bare 4H-SiC(11-20), C atom (in C2H5Zn; bonded to 3 H and C) of reacted ZnEt2 (split into C2H5Zn (on C and Si) and C2H5 (on Si)), adsorbed at an areal density of 0.93/nm² / r2SCAN+rVV10 (remark: other products may be lower) / C–H bond length 1.09 Å / internuclear distance of the carbon-carbon bond 1.53 Å / height above the topmost non-hydrogen atom of the adsorbate-free surface 2.7 Å